Calculated properties

interstitial H at the coincidence interface of Si-terminated CoSi2(111) with Si-terminated 3C-SiC(111), one solute atom per 1.10 nm², matched at 9:13 surface cells, rotated by 13.9°, SiC strained by 1.5% and 1.5%; r²SCAN (remark: not checked against measurements; an idealized interface, with no sites tried inside the SiC); free-surface segregation energy from an interstitial site in bulk CoSi2 (negative if bound) (solute on the CoSi2 fracture surface): -1.49 eV
interstitial fluorine at the coincidence interface joining Si-terminated CoSi<sub>2</sub>(111) and Ta-terminated WC-type TaN(0001), one solute atom per 0.86 nm², matched at 7:12 surface cells, rotated by 10.9°, TaN strained by -2.2% and -2.2%; r²SCAN (remark: not checked against measurements; an idealized interface, with no sites tried inside the TaN; the conductor would break within itself first); free-surface segregation energy from an interstitial site in bulk CoSi2 (negative if bound) (solute on the TaN fracture surface): -5.55 eV